compound, symmetry, case, theory, remark, result
ordered BeTe0.25Se0.75, Amm2, -, r2SCAN, -, maximum zone-centre vibrational frequency of the computational cell 562.2 1/cm; enthalpy of mixing ΔH_mix from the P42/mnm end members BeSe and BeTe 30.88 meV per atom
ordered H2Mg0.5Cd0.5O2, P1, -, r2SCAN+D3(BJ)-ATM, -, maximum zone-centre vibrational frequency of the computational cell 3803 1/cm; enthalpy of mixing ΔH_mix from the Cm end members H2CdO2 and H2MgO2 9.405 meV per atom
ZnGa2SiAsP3, Cm, -, MACE-MPA-0 (machine-learned potential), -, maximum zone-centre vibrational frequency of the computational cell 428.9 1/cm; enthalpy of mixing ΔH_mix from the I-42m end members ZnGa2SiAs4 and ZnGa2SiP4 0.026 meV per atom
WC-type SeZr, -, -, PBEsol, -, maximum zone-centre vibrational frequency of the computational cell 254.4 1/cm
ordered Hf1.5Zr0.5Sb, C2/m, -, PBEsol, "doubtful: differences from other cells or methods may come from unequal k-meshes, smearings or other settings", maximum zone-centre vibrational frequency of the computational cell 253.8 1/cm
tantalum phosphide, I41md, -, HSE06, -, maximum zone-centre vibrational frequency of the computational cell 423.3 1/cm
NbRuTa, Fmm2, -, MACE-MPA-0 (machine-learned potential), -, maximum zone-centre vibrational frequency of the computational cell 235.0 1/cm; enthalpy of mixing ΔH_mix from the I4/mmm end members Ta2Ru and Nb2Ru -12.22 meV per atom
Al4S7Sr, C2/c, -, PBEsol, -, maximum zone-centre vibrational frequency of the computational cell 517.8 1/cm
P2S2Se, Immm, -, PET-OMat-S (machine-learned potential), -, maximum zone-centre vibrational frequency of the computational cell 360.6 1/cm
calcium cyanamide, R-3m, -, r2SCAN, -, maximum zone-centre vibrational frequency of the computational cell 2102 1/cm
zinc titanium nitride, P3m1, -, PBEsol, -, maximum zone-centre vibrational frequency of the computational cell 698.8 1/cm
VCl2, C2/m, +4.5% shear strain between [010] and [001], r2SCAN+D3(BJ), -, maximum zone-centre vibrational frequency of the computational cell 317.5 1/cm; maximum spin magnetic moment on a single atom 2.562 μB; elastic strain energy 1.058 meV per atom; τ 0.354 GPa
BGaNb2, Cm, -, PET-OMat-S (machine-learned potential), -, maximum zone-centre vibrational frequency of the computational cell 655.9 1/cm
Ag3GaIn2Te6, C2, -, r2SCAN, -, maximum zone-centre vibrational frequency of the computational cell 202.0 1/cm; enthalpy of mixing ΔH_mix from the P-4m2 end members AgGaTe2 and AgInTe2 -0.967 meV per atom
CdCu2GeSSe3, P1, -, r2SCAN, -, maximum zone-centre vibrational frequency of the computational cell 324.0 1/cm; enthalpy of mixing ΔH_mix from the I-4 end members Cu2CdGeSe4 and Cu2CdGeS4 2.931 meV per atom
Cu2HgS3SeSi, Cm, -, GAM, -, maximum zone-centre vibrational frequency of the computational cell 475.7 1/cm; enthalpy of mixing ΔH_mix from the I-42m end members Cu2HgSiS4 and Cu2HgSiSe4 4.088 meV per atom